Calculated properties

Zr-Zn-Sn compound Zr5ZnSn3 (P63/mcm) | a learned potential, at 300 K with vibrations, on a structure that the potential relaxed and DFT didn't | volume at room temperature from a machine-learned potential including vibrational effects 21.03 Å³/atom